Simulation summary

HfZrSn2As2 [Ima2]
functional: GGA-PBEsol
formation energy: -0.55 eV/atom

Cd3 Se1 Sn1 Te3 [R3m, rhombohedral]
functional: r²SCAN
formation energy: -0.42 eV/atom